The (10-14) facet of rhombohedral Ca3SiO5 was studied in DFT-r2SCAN (remark: perhaps lowered by a distortion), where its surface energy per unit area equals 1.63 J m⁻². The (2 -1 0) facet of In4Sn3O12 (P-1) was studied in DFT-r2SCAN, where its surface energy per unit area equals 1.14 J m⁻². The (1 3 1) facet of HfReN3 (Cmcm) was studied in DFT-r2SCAN, where its surface energy per unit area equals 1.47 J m⁻². Within DFT-r2SCAN, the (0 0 1) facet of Cu16Cd8RuSi7Te8S24 (Cm) (remark: may be polar) is found to have a surface energy per unit area of 0.62 J m⁻². The (0 0 1) facet of PdPt2Ag12Au21 (P-1) was studied in RPBE, where its surface energy per unit area equals 0.59 J m⁻². The (0 1 1) facet of InAs3O9 (P21/c) was studied in DFT-r2SCAN, where its surface energy per unit area equals 0.64 J m⁻². The (0001) surface of Mo3N3H (P321) was studied in DFT-r2SCAN, where its surface energy per unit area equals 0.10 J m⁻². The (1 1 6) facet of ScPt2 (I41/amd) was studied in DFT-r2SCAN, where its surface energy per unit area equals 1.75 J m⁻². The (0001) facet of ZrTe (R-3m) was studied in DFT-r2SCAN, where its surface energy per unit area equals 0.07 J m⁻². Within r²SCAN+rVV10, the (1 0 1) facet of BiIn2O3F3 (Pnma) (alternative termination) (remark: may be polar) is found to have a surface energy per unit area of 1.37 J m⁻². The (001) surface of CuCo2O3(OH) (P21/m) (no spin) was studied in r²SCAN+U, where its surface energy per unit area equals 0.70 J m⁻². Within DFT-r2SCAN, the (0 1 0) facet of AcTaO4 (Cmc21) is found to have a surface energy per unit area of 0.72 J m⁻².